Computed values

tetragonal TaV₄W₅ (P4/mmm) by PBEsol -> density of states within about 0.2 eV of the Fermi level 0.769 states/eV per atom, shear modulus (Hill average) 71.44 GPa, Young's modulus (Hill average) 196.5 GPa, elastic constant C11 391.9 GPa, elastic constant C12 192.3 GPa, elastic constant C13 199.4 GPa
TiRh (P4/mmm) by BLYP -> density of states within about 0.2 eV of the Fermi level 1.414 states/eV per atom, mean Fermi velocity 3.197 10⁵ m/s
NbSn2S6 (C2/m), -3% uniaxial strain along [001] by SOGGA -> density of states within about 0.2 eV of the Fermi level 0.232 states/eV per atom
tetragonal CuGd₂O₄ (I4/mmm) by r2SCAN -> density of states within about 0.2 eV of the Fermi level 0.099 states/eV per atom, spin polarisation near the Fermi level -4.07 %, largest spin moment on one atom 6.847 μB
trigonal MoS₆SnZr (P3m1) by LDA -> density of states within about 0.2 eV of the Fermi level 0.239 states/eV per atom
rhombohedral CoPd₃Pt₃ (R3m), on the lattice of CoPd3Ni3 by r2SCAN -> density of states within about 0.2 eV of the Fermi level 1.150 states/eV per atom, spin polarisation near the Fermi level -16.15 %, largest spin moment on one atom 2.071 μB
trigonal S₄Te₂Zr₃ (P3̄m1) by r2SCAN+rVV10 -> density of states within about 0.2 eV of the Fermi level 0.211 states/eV per atom
tetragonal C₄CoFeMn₂ (I4̄), -1.2% uniaxial strain along [001] by r2SCAN -> density of states within about 0.2 eV of the Fermi level 0.701 states/eV per atom, spin polarisation near the Fermi level 4.57 %, largest spin moment on one atom 1.666 μB
hexagonal ordered Sn₂SiTe₀.₅Se₀.₅ (P6̄m2) by PBEsol+SOC -> density of states within about 0.2 eV of the Fermi level 0.416 states/eV per atom
tetragonal CdPd₂Y₃ (P4/mmm) by HSE06 -> density of states within about 0.2 eV of the Fermi level 0.674 states/eV per atom
trigonal ordered AgIn₀.₅Ga₀.₅Se₂ (P3̄m1) by WC -> density of states within about 0.2 eV of the Fermi level 0.096 states/eV per atom
monoclinic ordered Ba₀.₅Sr₀.₅Sn₂ (P2/m) by SCAN -> density of states within about 0.2 eV of the Fermi level 0.080 states/eV per atom
Fe5Ge (Cmmm) by LDA -> density of states within about 0.2 eV of the Fermi level 0.945 states/eV per atom, spin polarisation near the Fermi level -24.86 %, largest spin moment on one atom 2.454 μB
tetragonal Ge₃HfLa₂Rh₄ (P4̄m2) by BEEF-vdW -> density of states within about 0.2 eV of the Fermi level 0.540 states/eV per atom
trigonal CMo₂NNb₂ (P3m1) by WC -> density of states within about 0.2 eV of the Fermi level 0.520 states/eV per atom
tetragonal Nb₃Zn₂ (I4/mmm), on the lattice of Nb3Au2 by HSE06 -> density of states within about 0.2 eV of the Fermi level 0.580 states/eV per atom
ZrNb2Mn (P4/mmm) by PBEsol -> density of states within about 0.2 eV of the Fermi level 0.967 states/eV per atom, mean Fermi velocity 3.602 10⁵ m/s
Ta4VTi5 (P4/mmm) by PBEsol -> density of states within about 0.2 eV of the Fermi level 1.897 states/eV per atom, shear modulus (Hill average) 24.08 GPa, Young's modulus (Hill average) 68.71 GPa, elastic constant C11 178.2 GPa, elastic constant C12 148.4 GPa, elastic constant C13 143.7 GPa
tetragonal CuNi₃Pt₄ (I4/mmm) by PBEsol -> density of states within about 0.2 eV of the Fermi level 1.338 states/eV per atom, spin polarisation near the Fermi level -27.91 %, shear modulus (Hill average) 94.19 GPa, Young's modulus (Hill average) 250.2 GPa, elastic constant C11 345.6 GPa, elastic constant C12 205.3 GPa
TiGaH6 (R-3m) by PBEsol -> density of states within about 0.2 eV of the Fermi level 0.168 states/eV per atom, shear modulus (Hill average) 60.55 GPa, Young's modulus (Hill average) 153.6 GPa, Poisson's ratio (Hill average) 0.268, longitudinal speed of sound in a polycrystal 6.863 km/s, transverse speed of sound in a polycrystal 3.863 km/s
orthorhombic ordered Mg₀.₂₅Hg₀.₅Zn₀.₂₅O (Pmm2) by r2SCAN+D3(BJ) -> density of states within about 0.2 eV of the Fermi level 0.103 states/eV per atom
tetragonal In₅RhSc (P4/mmm), -0.5% uniaxial strain along [100] by PBEsol -> density of states within about 0.2 eV of the Fermi level 0.323 states/eV per atom, energy relative to the unstrained cell 0.205 meV/atom, uniaxial stress, positive in tension -0.582 GPa
rhombohedral C₅Mo₂Si₂W (R3m) by r2SCAN -> density of states within about 0.2 eV of the Fermi level 0.441 states/eV per atom
trigonal Co₃MoSi₅ (P3m1) by r2SCAN+rVV10 -> density of states within about 0.2 eV of the Fermi level 0.211 states/eV per atom
SnGe3 (I-42d) by LDA -> density of states within about 0.2 eV of the Fermi level 0.035 states/eV per atom
Nb4V2Mo3 (P-3m1), +1% biaxial strain in the (0001) plane by PBEsol -> density of states within about 0.2 eV of the Fermi level 0.993 states/eV per atom, mean in-plane stress, positive in tension 2.475 GPa
Ir, +1.5% shear strain between [110] and [001] by optB88-vdW -> density of states within about 0.2 eV of the Fermi level 0.983 states/eV per atom, mean Fermi velocity 7.528 10⁵ m/s, energy relative to the unstrained cell 2.740 meV/atom, shear stress 3.811 GPa
orthorhombic B₂FeMo (Amm2) by r2SCAN+SOC -> density of states within about 0.2 eV of the Fermi level 0.400 states/eV per atom, largest spin moment on one atom 2.332 μB, largest orbital moment on one atom, in size 0.034 μB
Ti2MoN3 (Immm), at 6 GPa by r2SCAN -> density of states within about 0.2 eV of the Fermi level 0.407 states/eV per atom
tetragonal CuSb₃Ti₂ (P4̄m2), +5.4% shear strain between [100] and [001] by r2SCAN -> density of states within about 0.2 eV of the Fermi level 0.681 states/eV per atom, energy relative to the unstrained cell 7.826 meV/atom, shear stress 2.336 GPa
rock-salt YSb (Fm-3m) by WC -> density of states within about 0.2 eV of the Fermi level 0.147 states/eV per atom, shear modulus (Hill average) 38.17 GPa, Young's modulus (Hill average) 96.08 GPa, elastic constant C11 164.3 GPa, elastic constant C12 17.39 GPa, elastic constant C44 23.84 GPa
Pd5Ag (C2/m), -1% biaxial strain in the (001) plane by LDA -> density of states within about 0.2 eV of the Fermi level 1.617 states/eV per atom, energy relative to the unstrained cell 3.148 meV/atom, mean in-plane stress, positive in tension -3.705 GPa